Relaxed structures from a DFT study of N on Sb's site in GaAlSb2 (P-4m2)

They can include metastable forms and reference structures, such as a clean host or a free molecule. Learned potentials proposed many of the starting structures, and made any amorphous part.

A periodic cell (Al12Ga12NSb23), relaxed in r2SCAN+rVV10 with forces of up to 0.18 eV/Å left:
48
Lattice="-4.3383 -8.6766 -6.1288 4.3383 -8.6766 6.1288 -8.6766 4.3383 6.1288" pbc="T T T"
Al -2.74 -6.395 -3.379
Al -5.966 -6.356 -3.35
Al -2.146 -10.892 -2.979
Sb -2.299 -8.563 -1.686
Sb -6.429 -8.514 -1.69
Sb -6.503 -4.361 -1.588
Sb -2.256 -4.387 -1.6
Sb -2.086 -13.065 -1.37
Ga -0.1 -8.68 -0.107
Ga -8.636 -8.617 -0.128
Ga -0.056 -4.406 -0.08
Ga -4.367 -8.698 -0.021
Ga -8.667 -4.339 -0.018
Ga -4.39 -4.334 0.005
Ga -0.021 -13.376 0.46
Sb -0.011 -10.866 1.496
Sb -4.326 -10.843 1.536
Sb -8.716 -6.522 1.499
Sb -4.411 -6.535 1.538
Sb -0.027 -6.544 1.509
Sb -8.931 -2.174 1.516
Sb -4.443 -2.167 1.53
Sb -0.031 -2.284 1.588
N -0.024 -14.787 1.858
Al -6.685 -2.204 3.024
Al -6.527 -10.822 3.053
Al -2.144 -10.808 3.097
Al -6.595 -6.605 3.125
Al -2.216 -6.474 3.051
Al -2.258 -2.117 3.082
Sb -6.486 -13.042 4.544
Sb -6.532 -0.026 4.55
Sb -2.186 -8.629 4.613
Sb 2.13 -8.634 4.589
Sb -6.556 -4.371 4.572
Sb -2.194 -4.306 4.598
Sb -6.654 -8.773 4.75
Ga -8.668 4.005 5.942
Ga -4.376 -8.697 6.11
Ga -4.376 -4.336 6.113
Ga -0.022 -4.348 6.137
Ga -0.031 -8.646 6.167
Sb -4.305 -6.513 7.633
Sb -4.322 -2.117 7.572
Sb 0.224 -6.485 7.684
Al -2.069 -6.552 9.126
Al -6.499 -6.503 9.186
Al -6.485 -2.097 9.166

A periodic cell (Al12Ga12NSb23), relaxed in r2SCAN+rVV10 with forces of up to 0.24 eV/Å left:
48
Lattice="-4.3383 -8.6766 -6.1288 4.3383 -8.6766 6.1288 -8.6766 4.3383 6.1288" pbc="T T T"
Ga -4.329 -8.276 -5.696
N -4.321 -6.736 -4.392
Al -5.928 -6.586 -3.391
Al -2.68 -6.559 -3.43
Al -2.179 -10.851 -3.06
Sb -6.392 -4.473 -1.669
Sb -2.249 -4.432 -1.678
Sb -6.443 -8.611 -1.631
Sb -2.243 -8.613 -1.626
Sb -2.159 -13.035 -1.48
Ga -8.636 -8.635 -0.071
Ga -8.606 -4.361 -0.113
Ga -4.347 -8.71 -0.007
Ga -4.333 -4.332 -0.015
Ga -4.338 -13.048 0.052
Sb -4.295 -10.86 1.547
Sb -8.687 -6.492 1.489
Sb -4.347 -6.527 1.519
Sb -0.004 -6.486 1.51
Sb -8.857 -2.22 1.49
Sb -4.392 -2.176 1.536
Sb -0.049 -2.114 1.522
Sb 0.077 -10.776 1.588
Al -6.631 -2.169 3.035
Al -6.479 -10.874 3.088
Al -2.123 -10.867 3.108
Al -6.538 -6.505 3.068
Al -2.179 -6.524 3.071
Al -2.203 -2.191 3.102
Sb -6.472 -8.702 4.639
Sb -2.146 -8.681 4.635
Sb -2.164 -4.367 4.627
Sb -6.509 -4.328 4.596
Sb -6.509 0.01 4.571
Sb -6.598 -12.944 4.752
Sb 2.265 -8.566 4.775
Ga -8.724 -4.297 6.043
Ga -4.339 -4.33 6.149
Ga -8.725 0.022 6.051
Ga -4.307 -8.676 6.184
Ga -8.64 -8.633 6.174
Ga 0.004 -8.631 6.195
Sb -4.292 -2.126 7.627
Sb -4.258 -6.483 7.698
Sb 0.213 -6.49 7.755
Al -6.476 -2.169 9.187
Al -6.4 -6.427 9.314
Al -2.076 -6.429 9.271

A periodic cell (Al12Ga12NSb23, charge -2), relaxed in r2SCAN+rVV10 with forces of up to 0.39 eV/Å left:
48
Lattice="-4.3383 -8.6766 -6.1288 4.3383 -8.6766 6.1288 -8.6766 4.3383 6.1288" pbc="T T T"
Ga -4.193 -8.17 -5.494
Al -2.738 -6.461 -3.441
Al -5.992 -6.358 -3.387
Al -2.217 -10.927 -3.076
Sb -6.411 -8.56 -1.719
Sb -2.262 -8.611 -1.698
Sb -6.47 -4.365 -1.604
Sb -2.236 -4.426 -1.643
Sb -2.078 -13.06 -1.411
Ga -0.077 -8.7 -0.099
Ga -8.693 -4.348 -0.102
Ga -4.345 -8.697 -0.049
Ga -0.066 -4.432 -0.042
Ga -4.346 -4.329 -0.011
Ga -0.042 -13.291 0.443
Sb 0.005 -2.212 1.401
Sb 0.037 -10.854 1.539
Sb -4.337 -10.844 1.521
Sb 0.004 -6.582 1.506
Sb -8.705 -6.523 1.471
Sb -4.383 -6.539 1.523
Sb -8.889 -2.201 1.495
Sb -4.374 -2.152 1.508
N -0.037 -14.885 1.703
Al -2.184 -6.501 3.045
Al -6.625 -2.185 2.993
Al -2.123 -2.172 3.008
Al -6.506 -10.883 3.097
Al -2.143 -10.809 3.071
Al 2.216 -10.773 3.147
Al -6.58 -6.591 3.094
Al 2.192 -6.536 3.101
Sb -6.537 -0.022 4.548
Sb -2.163 -8.646 4.621
Sb -6.528 -4.357 4.556
Sb -2.179 -4.323 4.593
Sb -6.63 -13.018 4.672
Sb -6.633 -8.749 4.721
Sb 2.387 -8.627 4.77
Ga -4.282 0.028 5.992
Ga -4.367 -8.696 6.119
Ga 0.08 -8.639 6.095
Ga 0.005 -4.362 6.128
Ga -4.354 -4.34 6.129
Sb -4.316 -2.13 7.603
Sb -4.298 -6.517 7.658
Sb 0.188 -6.498 7.686
Al -2.08 -6.466 9.203

A periodic cell (Al12Ga12NSb23), relaxed in HSE06:
48
Lattice="-4.3383 -8.6766 -6.1288 4.3383 -8.6766 6.1288 -8.6766 4.3383 6.1288" pbc="T T T"
Al -5.954 -6.504 -3.425
Al -2.68 -6.525 -3.443
Al -2.163 -10.894 -3.021
Sb -6.418 -8.583 -1.673
Sb -2.261 -8.609 -1.665
Sb -6.417 -4.433 -1.665
Sb -2.263 -4.425 -1.663
Sb -2.091 -13.073 -1.411
Ga -8.628 -8.63 -0.09
Ga -8.622 -4.372 -0.092
Ga -4.345 -8.7 -0.016
Ga -4.357 -4.354 0.001
Ga 0.01 -16.944 0.337
Ga 0.022 -13.426 0.337
Sb -4.301 -10.853 1.533
Sb 0.053 -10.923 1.546
Sb -8.692 -6.512 1.503
Sb -4.38 -6.544 1.548
Sb -0.009 -6.507 1.506
Sb -8.852 -2.212 1.484
Sb -4.404 -2.175 1.524
Sb -0.026 -2.092 1.535
N 0.016 -15.188 1.594
Al -6.635 -2.188 3.037
Al -6.479 -10.845 3.073
Al -2.119 -10.843 3.083
Al -6.571 -6.569 3.119
Al -2.185 -6.505 3.059
Al -2.207 -2.166 3.073
Sb -2.161 -8.665 4.611
Sb -6.515 -4.352 4.587
Sb -2.167 -4.34 4.602
Sb -6.513 -0.005 4.563
Sb -6.574 -12.944 4.7
Sb -6.57 -8.757 4.717
Sb 2.237 -8.575 4.726
Ga -4.334 -8.684 6.149
Ga -8.728 -4.357 6.053
Ga 0.004 -4.36 6.146
Ga -4.339 -4.331 6.14
Ga -8.726 0.016 6.053
Ga -0.011 -8.633 6.175
Sb -4.297 -2.125 7.615
Sb -4.276 -6.496 7.682
Sb 0.186 -6.48 7.723
Al -6.485 -2.142 9.186
Al -6.44 -6.451 9.278
Al -2.098 -6.455 9.252

A periodic cell (Al12Ga12NSb23, charge -1, net moment 1 μB), relaxed in HSE06:
48
Lattice="-4.3383 -8.6766 -6.1288 4.3383 -8.6766 6.1288 -8.6766 4.3383 6.1288" pbc="T T T"
Ga -4.322 -8.265 -5.703
Al -5.964 -6.491 -3.412
Al -2.695 -6.52 -3.428
Al -2.18 -10.898 -3.029
Sb -6.431 -8.588 -1.67
Sb -2.255 -8.609 -1.659
Sb -6.434 -4.426 -1.658
Sb -2.252 -4.422 -1.654
Sb -2.067 -13.054 -1.401
Ga -0.063 -8.68 -0.059
Ga -8.633 -8.642 -0.092
Ga -8.644 -4.366 -0.098
Ga -0.06 -4.34 -0.06
Ga -4.348 -8.702 -0.019
Ga -4.356 -4.345 -0.008
Ga 0.007 -13.413 0.428
Sb -4.323 -10.853 1.539
Sb 0.04 -10.893 1.529
Sb -8.698 -6.514 1.499
Sb -4.385 -6.538 1.541
Sb -0.008 -6.511 1.513
Sb -8.863 -2.211 1.489
Sb -4.395 -2.168 1.52
Sb -0.013 -2.122 1.506
N 0.006 -15.173 1.632
Al -6.632 -2.182 3.023
Al -6.498 -10.848 3.093
Al -2.124 -10.838 3.073
Al 2.207 -10.784 3.14
Al -6.574 -6.572 3.114
Al -2.19 -6.509 3.057
Al 2.182 -6.482 3.084
Al -2.184 -2.172 3.059
Sb -2.168 -8.668 4.615
Sb -6.531 -4.347 4.58
Sb -2.172 -4.341 4.605
Sb -6.525 -0.005 4.562
Sb -6.604 -12.965 4.703
Sb -6.609 -8.741 4.721
Sb 2.271 -8.594 4.732
Ga -4.359 -8.689 6.134
Ga 0.016 -4.36 6.137
Ga -4.352 -4.335 6.136
Ga 0.011 -8.632 6.152
Sb -4.315 -2.133 7.622
Sb -4.297 -6.503 7.678
Sb 0.178 -6.483 7.72
Al -2.105 -6.452 9.241

A periodic cell (Al12Ga12NSb23, charge -2), relaxed in HSE06 with forces of up to 0.23 eV/Å left:
48
Lattice="-4.3383 -8.6766 -6.1288 4.3383 -8.6766 6.1288 -8.6766 4.3383 6.1288" pbc="T T T"
Ga -4.464 -8.486 -5.632
N -4.542 -7.183 -4.208
Al -2.945 -6.338 -3.751
Al -6.096 -6.798 -3.305
Al -2.162 -10.882 -2.93
Sb -2.258 -8.484 -1.74
Sb -6.424 -4.522 -1.7
Sb -2.283 -4.425 -1.74
Sb -6.531 -8.743 -1.509
Sb -1.864 -13.012 -1.299
Ga -0.115 -8.592 -0.113
Ga -8.638 -4.365 -0.115
Ga -0.115 -4.353 -0.091
Ga -4.336 -4.335 -0.062
Ga -4.202 -13.055 -0.013
Ga -4.296 -8.736 -0.042
Sb -4.299 -10.886 1.545
Sb 0.074 -10.698 1.507
Sb -8.721 -6.491 1.513
Sb -4.322 -6.514 1.471
Sb 0.029 -6.483 1.525
Sb -8.909 -2.213 1.475
Sb -4.41 -2.195 1.533
Sb -0.012 -2.236 1.585
Al -6.501 -6.452 3.001
Al -2.165 -6.538 3.049
Al -6.663 -2.15 3.008
Al -2.086 -10.905 3.052
Al -6.477 -10.833 3.11
Al -2.212 -2.247 3.104
Al 2.196 -10.734 3.157
Al 2.19 -6.417 3.176
Sb -6.459 -8.595 4.54
Sb -2.134 -8.716 4.59
Sb -2.136 -4.407 4.646
Sb -6.529 -4.299 4.577
Sb -6.549 0.018 4.576
Sb -6.649 -12.935 4.764
Sb 2.239 -8.584 4.767
Ga -4.316 -8.704 6.098
Ga -4.345 -4.351 6.148
Ga -4.371 -0.014 6.145
Ga -0.014 -8.654 6.179
Ga -8.092 -8.846 6.687
Sb -4.309 -6.52 7.686
Sb 0.126 -6.503 7.736
Sb -4.339 -2.179 7.694
Al -2.135 -6.411 9.268

A periodic cell (Al12Ga12NSb23, charge +2), relaxed in HSE06 with forces of up to 0.12 eV/Å left:
48
Lattice="-4.3383 -8.6766 -6.1288 4.3383 -8.6766 6.1288 -8.6766 4.3383 6.1288" pbc="T T T"
Ga -4.27 -8.495 -5.601
N -4.152 -7.32 -3.87
Al -2.513 -6.384 -3.484
Al -5.899 -6.797 -3.19
Sb -2.944 -8.556 -2.133
Sb -6.378 -4.515 -1.701
Sb -2.273 -4.369 -1.693
Sb -2.205 -12.888 -1.527
Sb -6.653 -8.74 -1.549
Ga -8.586 -4.366 -0.161
Ga -4.543 -8.7 0.013
Ga -4.355 -4.306 -0.035
Ga -4.33 -13.06 0.083
Sb -0.183 -2.304 1.426
Sb -8.788 -2.193 1.41
Sb -4.309 -10.857 1.539
Sb -8.717 -6.458 1.475
Sb -4.343 -6.497 1.471
Sb -4.408 -2.182 1.523
Sb 0.005 -6.382 1.598
Sb 0.115 -10.803 1.717
Al -10.992 -6.544 2.846
Al -6.53 -6.478 2.995
Al -6.626 -2.114 3.01
Al -2.166 -10.882 3.122
Al -6.506 -10.846 3.085
Al -2.216 -6.562 3.08
Al -2.255 -2.259 3.103
Sb -6.446 -4.3 4.523
Sb -6.528 0.04 4.534
Sb -2.109 -8.7 4.632
Sb -6.381 -8.631 4.563
Sb -2.143 -4.407 4.63
Sb -6.579 -12.92 4.749
Sb 2.302 -8.52 4.848
Ga -8.598 -8.11 5.802
Ga -8.751 -0.078 5.926
Ga -4.443 0.021 6.147
Ga -4.259 -8.621 6.175
Ga 0.023 -8.629 6.213
Ga -4.295 -4.321 6.16
Ga -8.158 -4.266 6.472
Sb -4.211 -6.46 7.704
Sb -4.331 -2.139 7.663
Sb 0.292 -6.506 7.773
Al -2.021 -6.389 9.263
Al -6.437 -2.118 9.273
Al -6.29 -6.36 9.366

A periodic cell (Al12Ga12NSb23, charge -4), relaxed in HSE06 with forces of up to 0.32 eV/Å left:
48
Lattice="-4.3383 -8.6766 -6.1288 4.3383 -8.6766 6.1288 -8.6766 4.3383 6.1288" pbc="T T T"
Ga -4.102 -8.37 -5.261
Al -5.589 -6.559 -3.725
Al -2.603 -6.31 -3.549
Al -2.22 -10.888 -2.999
Sb -6.587 -8.485 -1.77
Sb -2.364 -8.511 -1.743
Sb -6.469 -4.538 -1.747
Sb -2.201 -4.362 -1.617
Sb -2.08 -13.024 -1.348
Ga -8.656 -4.41 -0.182
Ga -4.485 -8.711 -0.121
Ga -0.175 -8.585 -0.093
Ga -4.4 -4.334 -0.088
Ga -8.562 -8.784 0.019
Ga 0.119 -13.039 0.356
Sb -8.812 -2.223 1.436
Sb -4.386 -10.843 1.521
Sb -8.754 -6.531 1.502
Sb -4.414 -6.528 1.48
Sb -4.399 -2.205 1.522
Sb -0.003 -10.694 1.569
Sb -0.01 -6.487 1.558
Sb -0.059 -2.333 1.587
N 0.224 -14.259 1.812
Al -2.237 -6.499 3.05
Al -6.62 -2.167 3.031
Al -6.527 -10.957 3.118
Al -2.192 -10.887 3.091
Al -6.59 -6.538 3.059
Al -2.217 -2.175 3.124
Al 2.177 -10.708 3.192
Al 2.137 -6.566 3.245
Sb -6.565 -8.72 4.628
Sb -2.142 -8.675 4.597
Sb -6.581 -4.347 4.596
Sb -6.47 -0.01 4.592
Sb -6.64 -13.075 4.671
Sb -2.23 -4.359 4.657
Sb 2.404 -8.652 4.887
Ga -4.334 -8.689 6.105
Ga 0.07 -8.662 6.148
Ga -8.706 -0.036 6.066
Ga -4.415 -4.387 6.204
Ga -0.018 -4.436 6.221
Sb -4.341 -6.558 7.72
Sb 0.262 -6.575 7.778
Sb -4.425 -2.244 7.768
Al -2.038 -6.477 9.172

A periodic cell (Al12Ga12NSb23, charge -3, net moment 1 μB), relaxed in HSE06 with forces of up to 0.16 eV/Å left:
48
Lattice="-4.3383 -8.6766 -6.1288 4.3383 -8.6766 6.1288 -8.6766 4.3383 6.1288" pbc="T T T"
Ga -4.527 -8.541 -5.625
N -4.683 -7.232 -4.27
Al -3.206 -6.183 -3.946
Al -6.167 -6.835 -3.289
Al -2.115 -10.823 -2.849
Sb -2.209 -4.523 -1.804
Sb -2.195 -8.434 -1.696
Sb -6.417 -4.543 -1.68
Sb -6.509 -8.765 -1.467
Sb -1.922 -13.028 -1.331
Ga -0.106 -8.61 -0.053
Ga -4.254 -4.351 -0.124
Ga -8.62 -4.325 -0.069
Ga -0.136 -4.295 -0.057
Ga -4.223 -13.068 0.023
Ga -4.237 -8.744 -0.029
Sb 0.085 -10.737 1.528
Sb -8.701 -6.479 1.544
Sb -4.284 -6.503 1.467
Sb 0.06 -6.464 1.539
Sb -8.943 -2.202 1.539
Sb -4.366 -2.227 1.523
Sb -4.296 -10.893 1.565
Sb 0.054 -2.234 1.664
Al -6.458 -6.439 2.994
Al -6.644 -2.148 2.993
Al -2.077 -10.938 3.062
Al -6.471 -10.845 3.132
Al -2.134 -6.558 3.056
Al -2.179 -2.252 3.117
Al 2.197 -10.817 3.167
Al 2.196 -6.461 3.18
Sb -6.421 -8.58 4.52
Sb -2.142 -8.742 4.597
Sb -6.534 -4.295 4.589
Sb -6.542 0.006 4.601
Sb -2.134 -4.42 4.654
Sb -6.645 -12.941 4.794
Sb 2.223 -8.644 4.75
Ga -4.312 -8.722 6.134
Ga -0.014 -8.686 6.181
Ga -4.348 -4.346 6.153
Ga -4.364 0.002 6.162
Ga -8.277 -8.812 6.466
Sb -4.309 -6.514 7.693
Sb 0.086 -6.531 7.747
Sb -4.327 -2.176 7.708
Al -2.153 -6.42 9.296

A periodic cell (Al12Ga12NSb23), relaxed in DD-RSH-CAM with forces of up to 0.15 eV/Å left:
48
Lattice="-4.3383 -8.6766 -6.1288 4.3383 -8.6766 6.1288 -8.6766 4.3383 6.1288" pbc="T T T"
Al -5.952 -6.504 -3.429
Al -2.679 -6.527 -3.448
Al -2.164 -10.894 -3.02
Sb -6.421 -8.571 -1.686
Sb -2.255 -8.601 -1.68
Sb -6.415 -4.442 -1.68
Sb -2.258 -4.435 -1.681
Sb -2.084 -13.07 -1.418
Ga -8.626 -8.631 -0.089
Ga -8.622 -4.369 -0.1
Ga -4.343 -8.701 -0.021
Ga -4.354 -4.356 -0.003
Ga 0.009 -16.943 0.341
Ga 0.024 -13.428 0.337
Sb -4.295 -10.854 1.54
Sb -8.697 -6.506 1.508
Sb -0.014 -6.506 1.51
Sb -8.857 -2.219 1.499
Sb -4.404 -2.176 1.534
Sb -0.029 -2.087 1.544
N 0.017 -15.187 1.602
Sb 0.059 -10.93 1.554
Sb -4.384 -6.547 1.556
Al -6.637 -2.188 3.036
Al -6.471 -10.849 3.077
Al -2.115 -10.844 3.084
Al -6.576 -6.571 3.117
Al -2.188 -6.503 3.057
Al -2.21 -2.163 3.077
Sb -2.163 -8.664 4.601
Sb -6.514 -4.354 4.576
Sb -2.166 -4.34 4.596
Sb -6.51 -0.004 4.552
Sb -6.586 -12.947 4.697
Sb -6.574 -8.756 4.708
Sb 2.239 -8.571 4.721
Ga -8.728 -4.364 6.053
Ga 0.008 -4.365 6.147
Ga -4.341 -4.328 6.143
Ga -8.727 0.022 6.053
Ga -4.337 -8.689 6.15
Ga -0.013 -8.63 6.178
Sb -4.293 -2.123 7.632
Sb -4.279 -6.497 7.691
Sb 0.189 -6.482 7.745
Al -6.489 -2.139 9.185
Al -2.1 -6.451 9.252
Al -6.438 -6.449 9.284

A periodic cell (Al12Ga12NSb23, charge -1, net moment 1 μB), relaxed in DD-RSH-CAM with forces of up to 0.13 eV/Å left:
48
Lattice="-4.3383 -8.6766 -6.1288 4.3383 -8.6766 6.1288 -8.6766 4.3383 6.1288" pbc="T T T"
Ga -4.322 -8.26 -5.701
Al -5.958 -6.491 -3.415
Al -2.699 -6.52 -3.43
Al -2.181 -10.897 -3.029
Sb -6.433 -8.581 -1.679
Sb -2.253 -8.603 -1.668
Sb -6.435 -4.433 -1.667
Sb -2.251 -4.428 -1.663
Sb -2.06 -13.05 -1.405
Ga -0.064 -8.682 -0.061
Ga -8.631 -8.642 -0.093
Ga -8.643 -4.365 -0.1
Ga -0.06 -4.338 -0.062
Ga -4.348 -8.704 -0.021
Ga -4.356 -4.344 -0.009
Ga 0.008 -13.419 0.43
Sb -4.323 -10.855 1.547
Sb 0.042 -10.898 1.529
Sb -8.701 -6.512 1.503
Sb -4.388 -6.538 1.546
Sb -0.007 -6.51 1.519
Sb -8.87 -2.213 1.499
Sb -4.396 -2.167 1.527
Sb -0.013 -2.117 1.507
N 0.007 -15.174 1.638
Al -6.635 -2.182 3.021
Al -6.499 -10.849 3.097
Al -2.122 -10.841 3.073
Al 2.206 -10.785 3.141
Al -6.576 -6.573 3.114
Al -2.191 -6.509 3.056
Al 2.183 -6.481 3.087
Al -2.184 -2.168 3.059
Sb -2.168 -8.669 4.609
Sb -6.531 -4.346 4.573
Sb -2.171 -4.339 4.598
Sb -6.525 -0.005 4.556
Sb -6.611 -12.968 4.702
Sb -6.616 -8.739 4.717
Sb 2.277 -8.597 4.728
Ga -4.36 -8.692 6.135
Ga 0.017 -4.363 6.138
Ga -4.352 -4.336 6.137
Ga 0.012 -8.629 6.153
Sb -4.315 -2.132 7.63
Sb -4.297 -6.506 7.684
Sb 0.182 -6.484 7.734
Al -2.104 -6.45 9.24

A periodic cell (Al12Ga12NSb23, charge -2), relaxed in DD-RSH-CAM with forces of up to 0.39 eV/Å left:
48
Lattice="-4.3383 -8.6766 -6.1288 4.3383 -8.6766 6.1288 -8.6766 4.3383 6.1288" pbc="T T T"
Ga -4.463 -8.479 -5.63
N -4.542 -7.179 -4.2
Al -2.948 -6.339 -3.751
Al -6.094 -6.796 -3.306
Al -2.162 -10.879 -2.925
Sb -2.257 -8.473 -1.756
Sb -2.278 -4.433 -1.752
Sb -6.424 -4.529 -1.708
Sb -6.532 -8.741 -1.514
Sb -1.85 -13.008 -1.298
Ga -0.12 -8.593 -0.117
Ga -8.636 -4.362 -0.118
Ga -0.118 -4.352 -0.093
Ga -4.333 -4.334 -0.065
Ga -4.197 -13.056 -0.015
Ga -4.292 -8.737 -0.045
Sb -4.3 -10.887 1.55
Sb 0.073 -10.704 1.508
Sb -8.726 -6.487 1.518
Sb -4.322 -6.514 1.475
Sb 0.033 -6.484 1.531
Sb -8.916 -2.218 1.49
Sb -4.41 -2.195 1.54
Sb -0.007 -2.233 1.588
Al -2.164 -6.539 3.048
Al -6.504 -6.45 2.998
Al -6.665 -2.148 3.006
Al -2.086 -10.909 3.052
Al -6.477 -10.835 3.112
Al -2.209 -2.246 3.102
Al 2.195 -10.736 3.159
Al 2.19 -6.413 3.181
Sb -6.466 -8.594 4.533
Sb -2.136 -8.718 4.583
Sb -2.133 -4.407 4.641
Sb -6.53 -4.297 4.571
Sb -6.549 0.02 4.57
Sb -6.656 -12.934 4.764
Sb 2.242 -8.583 4.762
Ga -4.319 -8.71 6.1
Ga -4.345 -4.352 6.148
Ga -4.373 -0.014 6.147
Ga -0.014 -8.652 6.18
Ga -8.099 -8.858 6.682
Sb -4.309 -6.523 7.693
Sb 0.128 -6.501 7.747
Sb -4.34 -2.181 7.703
Al -2.134 -6.407 9.27

A periodic cell (Al12Ga12NSb23, charge +2), relaxed in DD-RSH-CAM with forces of up to 0.19 eV/Å left:
48
Lattice="-4.3383 -8.6766 -6.1288 4.3383 -8.6766 6.1288 -8.6766 4.3383 6.1288" pbc="T T T"
Ga -4.267 -8.484 -5.596
N -4.141 -7.315 -3.861
Al -2.509 -6.373 -3.491
Al -2.322 -10.877 -3.281
Al -5.885 -6.794 -3.191
Sb -2.935 -8.545 -2.139
Sb -6.374 -4.521 -1.714
Sb -2.276 -4.366 -1.705
Sb -6.653 -8.736 -1.556
Sb -2.205 -12.886 -1.529
Ga -8.582 -4.368 -0.17
Ga -4.534 -8.703 0.011
Ga -4.356 -4.305 -0.035
Ga -4.329 -13.067 0.086
Sb -0.189 -2.303 1.42
Sb -8.79 -2.199 1.411
Sb -4.309 -10.86 1.545
Sb -8.721 -6.451 1.484
Sb -4.343 -6.497 1.476
Sb -4.412 -2.18 1.53
Sb 0.003 -6.383 1.602
Sb 0.116 -10.812 1.729
Al -6.531 -6.481 2.996
Al -6.632 -2.112 3.008
Al -2.167 -10.885 3.122
Al -6.505 -10.848 3.086
Al -2.217 -6.564 3.079
Al -2.255 -2.259 3.103
Sb -6.459 -4.299 4.514
Sb -6.524 0.044 4.524
Sb -2.109 -8.703 4.626
Sb -6.38 -8.636 4.561
Sb -2.142 -4.409 4.624
Sb -6.585 -12.918 4.748
Sb 2.307 -8.515 4.848
Ga -8.598 -8.136 5.821
Ga -8.752 -0.083 5.919
Ga -4.258 -8.621 6.177
Ga 0.023 -8.626 6.214
Ga -4.302 -4.322 6.156
Ga -4.444 0.023 6.152
Ga -8.191 -4.273 6.457
Sb -4.207 -6.459 7.712
Sb -4.331 -2.141 7.67
Sb 0.305 -6.508 7.789
Al -2.014 -6.382 9.262
Al -6.439 -2.117 9.275
Al -6.287 -6.354 9.369

A periodic cell (Al12Ga12NSb23, charge -4), relaxed in DD-RSH-CAM with forces of up to 0.47 eV/Å left:
48
Lattice="-4.3383 -8.6766 -6.1288 4.3383 -8.6766 6.1288 -8.6766 4.3383 6.1288" pbc="T T T"
Ga -4.096 -8.365 -5.258
Al -5.59 -6.558 -3.728
Al -2.605 -6.311 -3.554
Al -2.223 -10.885 -2.997
Sb -6.588 -8.475 -1.782
Sb -2.365 -8.502 -1.754
Sb -6.469 -4.548 -1.761
Sb -2.202 -4.365 -1.629
Sb -2.078 -13.022 -1.351
Ga -8.656 -4.411 -0.189
Ga -4.487 -8.714 -0.124
Ga -0.18 -8.585 -0.094
Ga -4.401 -4.336 -0.09
Ga -8.558 -8.781 0.018
Ga 0.118 -13.044 0.358
Sb -8.814 -2.23 1.442
Sb -4.388 -10.844 1.527
Sb -8.758 -6.529 1.506
Sb -4.416 -6.531 1.485
Sb -4.399 -2.204 1.527
Sb -0.003 -10.696 1.575
Sb -0.007 -6.485 1.565
Sb -0.062 -2.327 1.588
N 0.222 -14.262 1.82
Al -2.237 -6.498 3.048
Al -6.622 -2.167 3.03
Al -6.529 -10.959 3.119
Al -2.193 -10.891 3.092
Al -6.592 -6.539 3.059
Al -2.219 -2.171 3.125
Al 2.176 -10.704 3.196
Al 2.137 -6.566 3.251
Sb -6.569 -8.722 4.622
Sb -2.139 -8.676 4.59
Sb -6.583 -4.347 4.59
Sb -6.464 -0.007 4.584
Sb -6.657 -13.075 4.674
Sb -2.227 -4.357 4.652
Sb 2.423 -8.652 4.891
Ga -4.333 -8.692 6.105
Ga 0.077 -8.66 6.146
Ga -8.705 -0.035 6.06
Ga -4.414 -4.388 6.204
Ga -0.017 -4.443 6.227
Sb -4.343 -6.561 7.73
Sb 0.269 -6.581 7.795
Sb -4.426 -2.239 7.773
Al -2.038 -6.472 9.172

A periodic cell (Al12Ga12NSb23, charge -3, net moment 1 μB), relaxed in DD-RSH-CAM with forces of up to 0.13 eV/Å left:
48
Lattice="-4.3383 -8.6766 -6.1288 4.3383 -8.6766 6.1288 -8.6766 4.3383 6.1288" pbc="T T T"
Ga -4.517 -8.527 -5.619
N -4.671 -7.235 -4.254
Al -3.19 -6.227 -3.918
Al -6.153 -6.836 -3.296
Al -2.123 -10.82 -2.852
Sb -2.203 -4.52 -1.831
Sb -2.207 -8.417 -1.719
Sb -6.418 -4.552 -1.693
Sb -6.516 -8.767 -1.478
Sb -1.901 -13.021 -1.327
Ga -0.11 -8.609 -0.065
Ga -4.247 -4.351 -0.131
Ga -8.617 -4.323 -0.067
Ga -0.139 -4.3 -0.071
Ga -4.216 -13.067 0.021
Ga -4.246 -8.741 -0.031
Sb 0.084 -10.744 1.528
Sb -4.288 -6.501 1.472
Sb 0.059 -6.464 1.543
Sb -4.368 -2.228 1.524
Sb -4.296 -10.891 1.571
Sb -8.708 -6.478 1.551
Sb -8.957 -2.204 1.562
Sb 0.048 -2.24 1.659
Al -6.463 -6.436 2.991
Al -6.645 -2.147 2.987
Al -2.076 -10.943 3.062
Al -6.472 -10.841 3.134
Al -2.138 -6.563 3.054
Al -2.184 -2.256 3.112
Al 2.202 -10.801 3.169
Al 2.197 -6.452 3.18
Sb -6.43 -8.577 4.518
Sb -2.148 -8.747 4.592
Sb -2.128 -4.425 4.645
Sb -6.531 -4.291 4.58
Sb -6.542 0.007 4.59
Sb -6.656 -12.933 4.799
Sb 2.224 -8.632 4.752
Ga -4.318 -8.725 6.142
Ga -0.021 -8.679 6.185
Ga -4.343 -4.348 6.151
Ga -4.369 0 6.165
Ga -8.27 -8.838 6.484
Sb -4.305 -6.513 7.701
Sb -4.326 -2.179 7.714
Sb 0.091 -6.525 7.76
Al -2.15 -6.41 9.303
